Calculations on MgCd3Se4 (P-43m) with r2SCAN with spin–orbit coupling yield a spin-orbit split-off energy of 0.36 eV, a spin-orbit-induced spin splitting in the valence band of 0.00 meV and a conduction-electron spin splitting of 0.00 meV. Calculations on Ba6Te3SeS2 (C2/m) with r2SCAN with spin–orbit coupling yield a spin-orbit split-off energy of 0.64 eV, a spin-orbit-induced spin splitting in the valence band of 0.00 meV, a spin-splitting parameter α of the valence band of 0.00 eV Å, a conduction-electron spin splitting of 0.00 meV and a CB spin-splitting coefficient α of 0.00 eV Å. Calculations on Br₂CdCu₂I₂ (#3) with r2SCAN with spin–orbit coupling yield a spin-orbit split-off energy of 0.20 eV, a spin-orbit-induced spin splitting in the valence band of 11 meV, a spin-splitting parameter α of the valence band of 0.30 eV Å, a conduction-electron spin splitting of 0.00 meV and a CB spin-splitting coefficient α of 0.18 eV Å. With r2SCAN with spin–orbit coupling, we obtain for ordered Mg₀.₅Cd₀.₅S (#122) a spin-orbit split-off energy of 0.063 eV, a spin-orbit-induced spin splitting in the valence band of 0.00 meV, a spin-splitting parameter α of the valence band of 0.05 eV Å and a conduction-electron spin splitting of 0.00 meV. Calculations on Cd₂MgS₃ (#44) with r2SCAN with spin–orbit coupling yield a spin-orbit split-off energy of 0.055 eV, a spin-orbit-induced spin splitting in the valence band of 0.00 meV and a conduction-electron spin splitting of 0.00 meV. With r2SCAN with spin–orbit coupling, we obtain for ordered Mg₂Sn₀.₇₅Si₀.₂₅ (#221) a spin-orbit split-off energy of 0.39 eV, a spin-orbit-induced spin splitting in the valence band of 0.00 meV, a spin-splitting parameter α of the valence band of 0.00 eV Å, a conduction-electron spin splitting of 0.00 meV and a CB spin-splitting coefficient α of 0.00 eV Å. With r2SCAN with spin–orbit coupling, we obtain for SrCaTe2 (P4/mmm) a spin-orbit split-off energy of 0.86 eV, a spin-orbit-induced spin splitting in the valence band of 0.00 meV, a spin-splitting parameter α of the valence band of 0.00 eV Å, a conduction-electron spin splitting of 0.00 meV and a CB spin-splitting coefficient α of 0.00 eV Å. Calculations on Sc₂Se₂Te (#71) with r2SCAN with spin–orbit coupling yield a spin-orbit split-off energy of 0.64 eV, a spin-orbit-induced spin splitting in the valence band of 0.00 meV, a spin-splitting parameter α of the valence band of 0.00 eV Å, a conduction-electron spin splitting of 0.00 meV and a CB spin-splitting coefficient α of 0.00 eV Å. With r2SCAN with spin–orbit coupling, we obtain for fcc argon (#225) a spin-orbit split-off energy of 0.19 eV, a spin-orbit-induced spin splitting in the valence band of 0.00 meV, a spin-splitting parameter α of the valence band of 0.00 eV Å, a conduction-electron spin splitting of 0.00 meV and a CB spin-splitting coefficient α of 0.00 eV Å. Calculations on La2ZnSe4 (Fd-3m) with r2SCAN with spin–orbit coupling yield a spin-orbit split-off energy of 0.35 eV, a spin-orbit-induced spin splitting in the valence band of 0.00 meV, a spin-splitting parameter α of the valence band of 0.00 eV Å, a conduction-electron spin splitting of 0.00 meV and a CB spin-splitting coefficient α of 0.00 eV Å. Calculations on magnesium sulphide (#223) with r2SCAN with spin–orbit coupling yield a spin-orbit split-off energy of 0.019 eV, a spin-orbit-induced spin splitting in the valence band of 0.00 meV, a spin-splitting parameter α of the valence band of 0.00 eV Å, a conduction-electron spin splitting of 0.00 meV and a CB spin-splitting coefficient α of 0.00 eV Å. Calculations on Ag₂AlSe₄Tl (#82) with r2SCAN with spin–orbit coupling yield a spin-orbit split-off energy of 0.20 eV, a spin-orbit-induced spin splitting in the valence band of 25 meV, a spin-splitting parameter α of the valence band of 0.24 eV Å, a conduction-electron spin splitting of 0.00 meV and a CB spin-splitting coefficient α of 0.09 eV Å. Calculations on RbLi2VSe4 (I-42m) with r2SCAN with spin–orbit coupling yield a spin-orbit split-off energy of 0.19 eV, a spin-orbit-induced spin splitting in the valence band of 31 meV, a spin-splitting parameter α of the valence band of 0.34 eV Å and a conduction-electron spin splitting of 0.00 meV. With r2SCAN with spin–orbit coupling, we obtain for Au₃KSe₄Ti (#215) a spin-orbit split-off energy of 0.10 eV, a spin-orbit-induced spin splitting in the valence band of 0.00 meV and a conduction-electron spin splitting of 0.00 meV. Calculations on K₄Nb₃O₁₂Pa (#229) with r2SCAN with spin–orbit coupling yield a spin-orbit split-off energy of 0.018 eV, a spin-orbit-induced spin splitting in the valence band of 0.00 meV, a spin-splitting parameter α of the valence band of 0.00 eV Å, a CB split-off energy of 0.14 eV and a conduction-electron spin splitting of 0.00 meV. Calculations on CaIPZn (#166) with r2SCAN with spin–orbit coupling yield a spin-orbit split-off energy of 0.17 eV, a spin-orbit-induced spin splitting in the valence band of 0.00 meV, a spin-splitting parameter α of the valence band of 0.00 eV Å, a conduction-electron spin splitting of 0.00 meV and a CB spin-splitting coefficient α of 0.00 eV Å. Calculations on HgTe₃Zn₂ (#9) with r2SCAN with spin–orbit coupling yield a spin-orbit split-off energy of 0.83 eV, a spin-orbit-induced spin splitting in the valence band of 0.00 meV, a conduction-electron spin splitting of 0.00 meV and a CB spin-splitting coefficient α of 0.07 eV Å. With r2SCAN with spin–orbit coupling, we obtain for Sr2NiTiO6 (Fm-3m) a spin-orbit split-off energy of 0.019 eV, a spin-orbit-induced spin splitting in the valence band of 0.00 meV, a spin-splitting parameter α of the valence band of 0.00 eV Å, a conduction-electron spin splitting of 0.00 meV and a CB spin-splitting coefficient α of 0.00 eV Å. With r2SCAN with spin–orbit coupling, we obtain for GaInLi₂Te₄ (#82) a spin-orbit split-off energy of 0.85 eV, a spin-orbit-induced spin splitting in the valence band of 0.00 meV, a spin-splitting parameter α of the valence band of 0.16 eV Å, a conduction-electron spin splitting of 38 meV and a CB spin-splitting coefficient α of 0.63 eV Å. With r2SCAN with spin–orbit coupling, we obtain for GeLa₃LiS₇ (#173) a spin-orbit split-off energy of 0.14 eV, a spin-orbit-induced spin splitting in the valence band of 0.00 meV, a spin-splitting parameter α of the valence band of 0.06 eV Å and a conduction-electron spin splitting of 0.00 meV. Calculations on Ba₂I₂Te (#164) with r2SCAN with spin–orbit coupling yield a spin-orbit split-off energy of 0.79 eV, a spin-orbit-induced spin splitting in the valence band of 0.00 meV, a spin-splitting parameter α of the valence band of 0.00 eV Å, a conduction-electron spin splitting of 0.00 meV and a CB spin-splitting coefficient α of 0.00 eV Å. With r2SCAN with spin–orbit coupling, we obtain for Cl₆Rb₂Si (#225) a spin-orbit split-off energy of 0.070 eV, a spin-orbit-induced spin splitting in the valence band of 0.00 meV, a spin-splitting parameter α of the valence band of 0.00 eV Å, a conduction-electron spin splitting of 0.00 meV and a CB spin-splitting coefficient α of 0.00 eV Å. Calculations on Ba6TeS5 (C2/m) with r2SCAN with spin–orbit coupling yield a spin-orbit split-off energy of 0.39 eV, a spin-orbit-induced spin splitting in the valence band of 0.00 meV, a spin-splitting parameter α of the valence band of 0.00 eV Å, a conduction-electron spin splitting of 0.00 meV and a CB spin-splitting coefficient α of 0.00 eV Å. With r2SCAN with spin–orbit coupling, we obtain for H₂Li₂Te (#71) a spin-orbit split-off energy of 0.78 eV, a spin-orbit-induced spin splitting in the valence band of 0.00 meV, a spin-splitting parameter α of the valence band of 0.00 eV Å, a conduction-electron spin splitting of 0.00 meV and a CB spin-splitting coefficient α of 0.00 eV Å.